Calculated properties

With HISS + transition-state theory with a kT/h prefactor, we obtain for trivalent Si center back-bonded to two Si atoms and one O atom near the Si(001)/SiO2 interface (1.2 Å into the Si from interface 1, total charge 0, reaction: Si-H + H′2 → Si-H′ + HH′) (remark: one path at one site in one model; the same calculation in HSE06 missed its lab check) a log10 of the zero-point-corrected forward rate per second (at 125 °C) of -15.7, a log10 of the zero-point-corrected forward rate per second (at 400 °C) of -3.8, a log10 of the zero-point-corrected reverse rate per second (at 125 °C) of -7.7 and a log10 of the zero-point-corrected reverse rate per second (at 400 °C) of 0.9. With HISS + transition-state theory with a kT/h prefactor, we obtain for a Si dangling bond (backed by three C) near the interface of SiO2 on the polar faces of 4H-SiC (0.8 Å into the 4H-SiC from interface 1, the Si face, (0001), of 4H-SiC against SiO2, total charge +1, reaction: Si-H + H on an anion → bare Si + H2) (remark: one path at one site in one model; the H2 is bound to the site; the same calculation in HSE06 missed its lab check) a log10 of the zero-point-corrected forward rate per second (at 125 °C) of 1.9, a log10 of the zero-point-corrected forward rate per second (at 400 °C) of 6.6, a log10 of the zero-point-corrected reverse rate per second (at 125 °C) of 8.6 and a log10 of the zero-point-corrected reverse rate per second (at 400 °C) of 10.6. With HSE06 + transition-state theory with a kT/h prefactor, we obtain for a silicon dangling bond backed by two Si and one O near the interface of SiO2 on Si0.75Ge0.25(001) biaxially strained to Si (0.7 Å into the Si0.75Ge0.25 from interface 2, total charge 0, reaction: Si-H → bare Si + H on a nearby anion) (remark: one path at one site in one model; this method missed its lab check) a log10 of the zero-point-corrected forward rate per second (at 125 °C) of -27.0, a log10 of the zero-point-corrected forward rate per second (at 400 °C) of -10.4, a log10 of the zero-point-corrected reverse rate per second (at 125 °C) of 6.1 and a log10 of the zero-point-corrected reverse rate per second (at 400 °C) of 9.1. Calculations on an O vacancy near the interface of GeO2 on Ge(001) (2.1 Å into the amorphous GeO2 from interface 1, total charge 0, reaction: Ge-Ge + H2 → Ge-H + H-Ge) with HISS + transition-state theory with a kT/h prefactor (remark: one path at one site in one model; may include a change elsewhere in the stack; not checked against measurements) yield a log10 of the zero-point-corrected forward rate per second (at 125 °C) of -22.9, a log10 of the zero-point-corrected forward rate per second (at 400 °C) of -8.0, a log10 of the zero-point-corrected reverse rate per second (at 125 °C) of -13.2 and a log10 of the zero-point-corrected reverse rate per second (at 400 °C) of -2.3. Calculations on O vacancy in the vicinity of the a-Al2O3/a-HfO2 interface (1.9 Å into the amorphous HfO2 from interface 1, total charge +1, reaction: H in the O vacancy → the vacancy + H on a nearby anion) with HISS + transition-state theory with a kT/h prefactor (remark: one path at one site in one model; not checked against measurements) yield a log10 of the zero-point-corrected forward rate per second (at 125 °C) of -30.1, a log10 of the zero-point-corrected forward rate per second (at 400 °C) of -12.3, a log10 of the zero-point-corrected reverse rate per second (at 125 °C) of 7.4 and a log10 of the zero-point-corrected reverse rate per second (at 400 °C) of 9.9. With LC-ωPBE + transition-state theory with a kT/h prefactor, we obtain for an As_2O≡Ga• centre near the interface of Al2O3 on cation-terminated In0.5Ga0.5As(001) (0.5 Å into the In0.5Ga0.5As from interface 1, the upper cation-terminated (001) face of In0.5Ga0.5As against Al2O3, total charge 0, reaction: Ga• + H2O → Ga-OH + H) (remark: one path at one site in one model; the dangling bond's spin starts on another atom; the released atom ends up bonded, not free; the reactants have a lower arrangement; not checked against measurements) a log10 of the zero-point-corrected forward rate per second (at 125 °C) of 3.2 and a log10 of the zero-point-corrected forward rate per second (at 400 °C) of 7.4. Calculations on regular network Ga-O bond near the interface of a-InGa3Zn2O8 with an a-Al2O3 overlayer (1.3 Å into the amorphous Al2O3 from interface 1, total charge 0, reaction: among the atoms of Ga-O + H2, a step that breaks H-H and forms O-H and Al-H) with HSE06 + transition-state theory with a kT/h prefactor (remark: one path at one site in one model; a more direct path may be much lower; a higher saddle may be missing; not checked against measurements) yield a log10 of the zero-point-corrected forward rate per second (at 125 °C) of -5.0, a log10 of the zero-point-corrected forward rate per second (at 400 °C) of 2.6, a log10 of the zero-point-corrected reverse rate per second (at 125 °C) of 6.8 and a log10 of the zero-point-corrected reverse rate per second (at 400 °C) of 9.5. With HISS + transition-state theory with a kT/h prefactor, we obtain for an O vacancy near the interface of La-doped HfO2/SiO2 on Si(001) (1.8 Å into the amorphous HfO2 from interface 2, the first interface of SiO2 with HfO2, total charge +1, reaction: H in the O vacancy → the vacancy + H on a nearby anion) (remark: one path at one site in one model; not checked against measurements) a log10 of the zero-point-corrected forward rate per second (at 125 °C) of -29.3 and a log10 of the zero-point-corrected forward rate per second (at 400 °C) of -11.9. Calculations on regular network Zn-O bond near the interface of a-InGaZn4O7 with an a-Al2O3 overlayer (0.1 Å into the amorphous InGaZn4O7 from interface 2, total charge 0, reaction: Zn-O + H2O → Zn-OH + H-O) with HSE06 + transition-state theory with a kT/h prefactor (remark: one path at one site in one model; the bonds that change differ from those named; an end point may not be fully relaxed; more than one step, with one saddle converged; not checked against measurements) yield a log10 of the zero-point-corrected forward rate per second (at 125 °C) of -1.3 and a log10 of the zero-point-corrected forward rate per second (at 400 °C) of 4.7. With r2SCAN + transition-state theory with a kT/h prefactor, we obtain for an O vacancy near the interface of amorphous Al2O3 on bixbyite In2O3(001) (5.1 Å into the amorphous Al2O3 from interface 2, total charge +1, reaction: H in the O vacancy → the vacancy + H on a nearby anion) (remark: one path at one site in one model; an end point may not be fully relaxed; not checked against measurements) a log10 of the zero-point-corrected forward rate per second (at 125 °C) of -21.0 and a log10 of the zero-point-corrected forward rate per second (at 400 °C) of -6.9. With HISS + transition-state theory with a kT/h prefactor, we obtain for an N dangling bond (backed by two Si) near the interface of SiO2 on Si3N4 (4.9 Å into the amorphous Si3N4 from interface 1, total charge 0, reaction: N-H → bare N + H on a nearby anion) (remark: one path at one site in one model; not checked against measurements) a log10 of the zero-point-corrected forward rate per second (at 125 °C) of -14.2, a log10 of the zero-point-corrected forward rate per second (at 400 °C) of -2.9, a log10 of the zero-point-corrected reverse rate per second (at 125 °C) of 9.2 and a log10 of the zero-point-corrected reverse rate per second (at 400 °C) of 10.9. With HISS + transition-state theory with a kT/h prefactor, we obtain for regular network In-O bond near the interface of a-InGaZnO4 with an a-Al2O3 overlayer (2.0 Å into the amorphous InGaZnO4 from interface 1, total charge 0, reaction: In-O + NH3 → In-NH2 + H-O) (remark: one path at one site in one model; the bonds that change differ from those named; an end point may not be fully relaxed; more than one step, with one saddle converged; not checked against measurements) a log10 of the zero-point-corrected forward rate per second (at 125 °C) of 3.2 and a log10 of the zero-point-corrected forward rate per second (at 400 °C) of 7.4. Calculations on O vacancy in the vicinity of the a-InGa3Zn2O8/a-HfO2 interface (0.7 Å into the amorphous InGa3Zn2O8 from interface 2, total charge +1, reaction: H in the O vacancy → the vacancy + H on a nearby anion) with r2SCAN + transition-state theory with a kT/h prefactor (remark: one path at one site in one model; may include a change elsewhere in the stack; not checked against measurements) yield a log10 of the zero-point-corrected forward rate per second (at 125 °C) of -0.1 and a log10 of the zero-point-corrected forward rate per second (at 400 °C) of 5.4. Calculations on a regular Al-Sn bond near the interface of amorphous Al2O3 on SnO(001) (0.7 Å into the SnO from interface 1, total charge 0, reaction: Al-Sn + H2O → Al-OH + H-Sn) with HSE06+D3(BJ) + transition-state theory with a kT/h prefactor (remark: one path at one site in one model; an end point may not be fully relaxed; the reactants have a lower arrangement; not checked against measurements) yield a log10 of the zero-point-corrected forward rate per second (at 125 °C) of -9.4 and a log10 of the zero-point-corrected forward rate per second (at 400 °C) of 0.0. With r2SCAN+rVV10 + transition-state theory with a kT/h prefactor, we obtain for regular network Al-O bond near the interface of a-In3GaZn2O8 with an a-Al2O3 overlayer (2.8 Å into the amorphous Al2O3 from interface 2, total charge 0, reaction: among the atoms of Al-O + HF, a step that breaks O-Al, Al-O, Al-O and O-H and forms Al-O, Al-O and O-H) (remark: one path at one site in one model; a more direct path may be much lower; an end point may not be fully relaxed; more than one step, with one saddle converged; not checked against measurements) a log10 of the zero-point-corrected forward rate per second (at 125 °C) of 6.7, a log10 of the zero-point-corrected forward rate per second (at 400 °C) of 9.5, a log10 of the zero-point-corrected reverse rate per second (at 125 °C) of 2.0 and a log10 of the zero-point-corrected reverse rate per second (at 400 °C) of 6.7. Calculations on O vacancy in the vicinity of the a-In2O3/a-HfO2 interface (1.3 Å into the amorphous In2O3 from interface 1, total charge +2, reaction: H in the O vacancy + H on a nearby anion → the vacancy + H2) with HSE06 + transition-state theory with a kT/h prefactor (remark: one path at one site in one model; the reactants have a lower arrangement; not checked against measurements) yield a log10 of the zero-point-corrected forward rate per second (at 125 °C) of 7.1 and a log10 of the zero-point-corrected forward rate per second (at 400 °C) of 9.7. Calculations on an ordinary Si-O bond in the near-interface region of a-SiO2 on a-InGaZnO4, model 2 (2.1 Å into the amorphous SiO2 from interface 1, total charge 0, reaction: Si-O + H2O → Si-OH + H-O) with r2SCAN + transition-state theory with a kT/h prefactor (remark: one path at one site in one model; may include a change elsewhere in the stack; not checked against measurements) yield a log10 of the zero-point-corrected forward rate per second (at 125 °C) of -8.0, a log10 of the zero-point-corrected forward rate per second (at 400 °C) of 0.8, a log10 of the zero-point-corrected reverse rate per second (at 125 °C) of -1.2 and a log10 of the zero-point-corrected reverse rate per second (at 400 °C) of 4.8. With RPBE + transition-state theory with a kT/h prefactor, we obtain for a regular Zn-O bond near the interface of amorphous HfO2 on amorphous InGaZn4O7 (1.9 Å into the amorphous InGaZn4O7 from interface 2, total charge 0, reaction: Zn-O + H2O → Zn-OH + H-O) (remark: one path at one site in one model; not checked against measurements) a log10 of the zero-point-corrected forward rate per second (at 125 °C) of 2.0, a log10 of the zero-point-corrected forward rate per second (at 400 °C) of 6.7, a log10 of the zero-point-corrected reverse rate per second (at 125 °C) of 8.9 and a log10 of the zero-point-corrected reverse rate per second (at 400 °C) of 10.8. With r2SCAN + transition-state theory with a kT/h prefactor, we obtain for a V_O defect in the vicinity of the interface between HfO2/SiO2 and Si0.75Ge0.25(001) coherently strained to Si (0.3 Å into the Si0.75Ge0.25 from interface 1, the upper (001) face of Si0.75Ge0.25 against SiO2, total charge 0, reaction: Si-Si + H2O → Si-OH + H-Si) (remark: one path at one site in one model; not checked against measurements) a log10 of the zero-point-corrected forward rate per second (at 125 °C) of -25.4, a log10 of the zero-point-corrected forward rate per second (at 400 °C) of -9.5, a log10 of the zero-point-corrected reverse rate per second (at 125 °C) of -7.4 and a log10 of the zero-point-corrected reverse rate per second (at 400 °C) of 1.1. With HISS + transition-state theory with a kT/h prefactor, we obtain for an N vacancy near the interface of Si3N4 on the polar faces of GaN (0.8 Å into the GaN from interface 2, the N face, (000-1), of GaN against Si3N4, total charge +2, reaction: H in the N vacancy → the vacancy + H on a nearby anion) (remark: one path at one site in one model; not checked against measurements) a log10 of the zero-point-corrected forward rate per second (at 125 °C) of -13.1, a log10 of the zero-point-corrected forward rate per second (at 400 °C) of -2.2, a log10 of the zero-point-corrected reverse rate per second (at 125 °C) of -32.1 and a log10 of the zero-point-corrected reverse rate per second (at 400 °C) of -13.5. With r2SCAN + transition-state theory with a kT/h prefactor, we obtain for an N vacancy near the interface of Si3N4 on the polar faces of Al0.25Ga0.75N (1.2 Å into the amorphous Si3N4 from interface 1, the metal face, (0001), of Al0.25Ga0.75N against Si3N4, total charge +1, reaction: the N vacancy + H2 → 2 H on its cations) (remark: one path at one site in one model; not checked against measurements) a log10 of the zero-point-corrected forward rate per second (at 125 °C) of 6.7, a log10 of the zero-point-corrected forward rate per second (at 400 °C) of 9.5, a log10 of the zero-point-corrected reverse rate per second (at 125 °C) of -14.8 and a log10 of the zero-point-corrected reverse rate per second (at 400 °C) of -3.3. Calculations on V_O defect in the interface region of Al2SiO5 on GaN(0001) (5.0 Å into the amorphous Al2SiO5 from interface 1, the Ga face, (0001), of GaN against Al2SiO5, total charge +1, reaction: H in the O vacancy → the vacancy + H on a nearby anion) with HSE06 + transition-state theory with a kT/h prefactor (remark: one path at one site in one model; not checked against measurements) yield a log10 of the zero-point-corrected forward rate per second (at 125 °C) of -18.0 and a log10 of the zero-point-corrected forward rate per second (at 400 °C) of -5.2. Calculations on V_O defect in the interface region of Al2O3 on GaN(0001) (4.7 Å into the amorphous Al2O3 from interface 2, the N face, (000-1), of GaN against Al2O3, total charge +1, reaction: H in the O vacancy → the vacancy + H on a nearby anion) with HISS + transition-state theory with a kT/h prefactor (remark: one path at one site in one model; not checked against measurements) yield a log10 of the zero-point-corrected forward rate per second (at 125 °C) of -30.0, a log10 of the zero-point-corrected forward rate per second (at 400 °C) of -12.2, a log10 of the zero-point-corrected reverse rate per second (at 125 °C) of 10.9 and a log10 of the zero-point-corrected reverse rate per second (at 400 °C) of 11.9. With r2SCAN + transition-state theory with a kT/h prefactor, we obtain for O vacancy in the vicinity of the a-In3GaZn2O8/a-HfO2 interface (0.1 Å into the amorphous HfO2 from interface 1, total charge +1, reaction: H in the O vacancy → the vacancy + H on a nearby anion) (remark: one path at one site in one model; not checked against measurements) a log10 of the zero-point-corrected forward rate per second (at 125 °C) of -4.0 and a log10 of the zero-point-corrected forward rate per second (at 400 °C) of 3.2. Calculations on a threefold-coordinated Ga atom with one dangling bond and three N neighbours, near the interface between SiO2 and the polar faces of GaN (0.7 Å into the GaN from interface 1, the Ga face, (0001), of GaN against SiO2, total charge 0, reaction: Ga• + NH3 → Ga-NH2 + H) with RPBE + transition-state theory with a kT/h prefactor (remark: one path at one site in one model; the released atom ends up bonded, not free; not checked against measurements) yield a log10 of the zero-point-corrected forward rate per second (at 125 °C) of -1.2 and a log10 of the zero-point-corrected forward rate per second (at 400 °C) of 4.8. With r2SCAN + transition-state theory with a kT/h prefactor, we obtain for a germanium dangling bond with two Si back-bonds and one Ge back-bond near the SiO2/Si0.25Ge0.75(001) interface, Si0.25Ge0.75 relaxed (0.9 Å into the Si0.25Ge0.75 from interface 1, total charge +1, reaction: Ge-H + H in a bond of the channel → bare Ge + H2) (remark: one path at one site in one model; the same calculation in HSE06 missed its lab check) a log10 of the zero-point-corrected forward rate per second (at 125 °C) of 2.6, a log10 of the zero-point-corrected forward rate per second (at 400 °C) of 7.1, a log10 of the zero-point-corrected reverse rate per second (at 125 °C) of 10.8 and a log10 of the zero-point-corrected reverse rate per second (at 400 °C) of 11.9. With HISS + transition-state theory with a kT/h prefactor, we obtain for regular network Zn-O bond near the interface of a-InGaZnO4 with an a-HfO2 overlayer (0.4 Å into the amorphous HfO2 from interface 1, total charge 0, reaction: Zn-O + H2O → Zn-OH + H-O) (remark: one path at one site in one model; not checked against measurements) a log10 of the zero-point-corrected forward rate per second (at 125 °C) of -5.1, a log10 of the zero-point-corrected forward rate per second (at 400 °C) of 2.5, a log10 of the zero-point-corrected reverse rate per second (at 125 °C) of -9.3 and a log10 of the zero-point-corrected reverse rate per second (at 400 °C) of 0.0. With RPBE + transition-state theory with a kT/h prefactor, we obtain for V_O defect in the interface region of Si4O5N2 on Si(001) (4.7 Å into the amorphous Si4O5N2 from interface 1, total charge 0, reaction: among the atoms of Si-Si + H2, a step that breaks H-H and forms Si-H and Si-H) (remark: one path at one site in one model; a more direct path may be much lower; may include a change elsewhere in the stack; not checked against measurements) a log10 of the zero-point-corrected forward rate per second (at 125 °C) of -3.6, a log10 of the zero-point-corrected forward rate per second (at 400 °C) of 3.4, a log10 of the zero-point-corrected reverse rate per second (at 125 °C) of -30.0 and a log10 of the zero-point-corrected reverse rate per second (at 400 °C) of -12.2. Calculations on a near-interface N-Si2 dangling bond in the Si3N4/Si(001) system (1.6 Å into the amorphous Si3N4 from interface 1, total charge 0, reaction: N-H → bare N + H on a nearby anion) with HISS + transition-state theory with a kT/h prefactor (remark: one path at one site in one model; not checked against measurements) yield a log10 of the zero-point-corrected forward rate per second (at 125 °C) of -6.4, a log10 of the zero-point-corrected forward rate per second (at 400 °C) of 1.7, a log10 of the zero-point-corrected reverse rate per second (at 125 °C) of 9.4 and a log10 of the zero-point-corrected reverse rate per second (at 400 °C) of 11.1. With r2SCAN + transition-state theory with a kT/h prefactor, we obtain for an In dangling bond (backed by two As and one O) near the interface of HfO2 on In-terminated InAs(001) (0.3 Å into the InAs from interface 1, the upper cation-terminated (001) face of InAs against HfO2, total charge +1, reaction: In-H + H in a bond of the channel → bare In + H2) (remark: one path at one site in one model; the bonds that change differ from those named; not checked against measurements) a log10 of the zero-point-corrected forward rate per second (at 125 °C) of 3.9, a log10 of the zero-point-corrected forward rate per second (at 400 °C) of 7.8, a log10 of the zero-point-corrected reverse rate per second (at 125 °C) of 2.0 and a log10 of the zero-point-corrected reverse rate per second (at 400 °C) of 6.7.